DFT results

Task: estimate the HISS result for Ag_Hf in m-HfO₂ (net magnetization 1 μB (q = +2), 0 μB (q = +1), metastable geometry for q = +1) (remark: the host also self-traps holes; such barriers missed their lab check, and real ones can be far lower).
Answer: ΔEb for hole capture, q = +1 (classical, from potential energy curves along the configuration coordinate) 0.06 eV and Marcus barrier for valence-band hole capture by the +1 charge state 0.06 eV